DFT results

crystal, space group, theory, remark, result
CoRuTe₄, P2₁/c, r²SCAN, -, maximum local moment m_max 1.18 Bohr magnetons; saturation magnetization 0.08 T; magnitude of the spin polarization at the Fermi level 90 %; ferromagnetic stabilization energy relative to the lowest competing magnetic order 16 meV per magnetic atom
Ba₆O, R3̄, r2SCAN+rVV10, -, maximum local moment m_max 0.03 Bohr magnetons; saturation magnetization 0.03 T; magnitude of the spin polarization at the Fermi level 30 %
LaCuO₃, R3̄c, r2SCAN+U, -, maximum local moment m_max 0.79 Bohr magnetons; saturation magnetization 0.00 T; ferromagnetic stabilization energy relative to the lowest competing magnetic order -184 meV per magnetic atom
PaCo₂Si₂, I4/mmm, r²SCAN, -, maximum local moment m_max 0.93 Bohr magnetons; saturation magnetization 0.18 T; magnitude of the spin polarization at the Fermi level 25 %; ferromagnetic stabilization energy relative to the lowest competing magnetic order 28 meV per magnetic atom
CaGe₃₈TcTe₈Se₃₂, P1, r²SCAN, -, maximum local moment m_max 3.47 Bohr magnetons; saturation magnetization 0.00 T; ferromagnetic stabilization energy relative to the lowest competing magnetic order -3 meV per magnetic atom
Ca₁₅Rh(O₂)₁₆, C2, r²SCAN, the magnetic order is undecided, maximum local moment m_max 1.82 Bohr magnetons; saturation magnetization 0.06 T; ferromagnetic stabilization energy relative to the lowest competing magnetic order 0.0 meV per magnetic atom
Fe₁₇O₁₈, P1̄, r2SCAN+U+rVV10, -, maximum local moment m_max 3.92 Bohr magnetons; saturation magnetization 0.00 T; ferromagnetic stabilization energy relative to the lowest competing magnetic order -53 meV per magnetic atom
Ti₂VN₃, C2/m, r²SCAN, -, maximum local moment m_max 1.39 Bohr magnetons; saturation magnetization 0.00 T; magnitude of the spin polarization at the Fermi level 0.00 %; ferromagnetic stabilization energy relative to the lowest competing magnetic order -73 meV per magnetic atom
NaSr₂Co₈Al₆Ge₂, P4/mmm, r²SCAN, -, maximum local moment m_max 0.79 Bohr magnetons; saturation magnetization 0.00 T; magnitude of the spin polarization at the Fermi level 0.00 %; ferromagnetic stabilization energy relative to the lowest competing magnetic order -7.6 meV per magnetic atom
Ag8Ta7PoF48, Cmmm, r²SCAN, the magnetic order is undecided, maximum local moment m_max 0.11 Bohr magnetons; saturation magnetization 0.01 T
Ba₅Ta₂₄O₆₃(BO₃), P1, r²SCAN, the magnetic order is undecided, maximum local moment m_max 0.06 Bohr magnetons; saturation magnetization 0.01 T; magnitude of the spin polarization at the Fermi level 35 %
Ba₂CuO₃, Immm, r2SCAN+U, -, maximum local moment m_max 0.50 Bohr magnetons; saturation magnetization 0.00 T
Ni5Sb4O15, P-3, r²SCAN, -, maximum local moment m_max 1.64 Bohr magnetons; saturation magnetization 0.00 T; magnitude of the spin polarization at the Fermi level 0.00 %; ferromagnetic stabilization energy relative to the lowest competing magnetic order -17 meV per magnetic atom
BaScO2, P4/nmm, r²SCAN, the magnetic order is undecided, maximum local moment m_max 0.17 Bohr magnetons; saturation magnetization 0.14 T; magnitude of the spin polarization at the Fermi level 36 %
ZnNiO₂, R3̄m, HSE06, -, maximum local moment m_max 1.70 Bohr magnetons; saturation magnetization 0.00 T; ferromagnetic stabilization energy relative to the lowest competing magnetic order -5 meV per magnetic atom
V₂Sb, I4/mmm, r²SCAN, -, maximum local moment m_max 1.82 Bohr magnetons; saturation magnetization 0.00 T; magnitude of the spin polarization at the Fermi level 0.00 %